Computed values

r2SCAN gives Rb2BiTeO6 (R-3m, No. 166) a formation energy of -1.35 eV per atom. r2SCAN gives YMgZn3 (Cmcm, No. 63) a states at the Fermi level per eV per atom of its element (Y 4d) of 1.07 and a states at the Fermi level per eV per atom of its element (Zn 3d) of 0.010. r2SCAN gives Ni2SbTe (Pbcm, No. 57) a states at the Fermi level per eV per atom of its element (Ni 3d) of 0.54, a states at the Fermi level per eV per atom of its element (Sb 5s) of 0.093, a states at the Fermi level per eV per atom of its element (Sb 5p) of 0.37, a states at the Fermi level per eV per atom of its element (Te 5s) of 0.058 and a states at the Fermi level per eV per atom of its element (Te 5p) of 0.34. r2SCAN predicts that Ru2InSn (Fm-3m, No. 225) has a nearest neighbours (Ru–In) of 2.77 Å and a nearest neighbours (Ru–Sn) of 2.77 Å. r2SCAN predicts that LaYPd4 (Cmcm, No. 63) has an electrons per atom (filled shells, La 5d) of 2.2, a band centre from the Fermi level (filled shells, La 5d) of -3.05 eV, an electrons per atom (filled shells, La 4f) of 0.2, a band centre from the Fermi level (filled shells, La 4f) of -2.75 eV, an electrons per atom (filled shells, Y 4d) of 1.8 and a band centre from the Fermi level (filled shells, Y 4d) of -2.38 eV. r2SCAN+U predicts that AcMo3(BO3)4 (R32, No. 155) has a mean spins with what they induce (Mo) of 3 μB. r2SCAN predicts that Ru2AlSb (Fm-3m) has a nearest neighbours (Ru–Al) of 2.68 Å and a nearest neighbours (Ru–Sb) of 2.68 Å. r2SCAN gives ScRuP (P-62m, No. 189) a states at the Fermi level of 0.30 per eV per atom. r2SCAN predicts that Y2Pt5Ga (I4mm, No. 107) has a mean Bader basin volume (Y) of 12.9 Å³, a mean Bader basin volume (Pt) of 20.5 Å³ and a mean Bader basin volume (Ga) of 14.9 Å³. r2SCAN+rVV10 predicts that NbPOCl8 (Pnma, No. 62) has an electron effective mass of 31.00 electron masses. r2SCAN shifted to the HSE06 gap gives NaPF6·H2O (Pnna, No. 52) a refractive index at 589 nm (along a) of 1.36, a refractive index at 589 nm (along b) of 1.34 and a refractive index at 589 nm (along c) of 1.35. r2SCAN predicts that Sc2PO (R-3m, No. 166) has a nearest neighbours (Sc–O) of 2.36 Å and a nearest neighbours (Sc–P) of 2.54 Å.